Calculated properties

Task: estimate the evGW0@PBEsol result for ordered Mg0.5Zn0.5SiN2 [I-4].
Answer: theoretical band gap 4.72 eV

Task: estimate the HSE06 result for the (110) surface of Hf5Se4 [I4/m] (7.3 Å film).
Answer: theoretical band gap 0.00 eV

Q: What does PBEsol give for the (010) surface of Mn2ZrWO8 [Cmmm] (7.0 Å film) (remark: not the ground state)?
A: The theoretical band gap is 0.71 eV.

Task: estimate the HSE06 result for RbLi2YCl6(11-20) surface [R-3] (9.7 Å film).
Answer: theoretical band gap 5.95 eV

Task: estimate the HSE12 result for SrHN [I4mm].
Answer: theoretical band gap 3.38 eV

Task: estimate the GLLB-SC result for a two-dimensional structure of SnZrBr6 [C2/m] (2 layers).
Answer: theoretical band gap 3.15 eV

Task: estimate the HSE06 result for the (10-11) surface of Co2AgSn4 [R-3m] (3.6 Å film).
Answer: theoretical band gap 0.00 eV

Q: What does r2SCAN give for the (110) surface of Zr4NiZn3 [P4/mmm] (6.9 Å film)?
A: The theoretical band gap is 0.00 eV.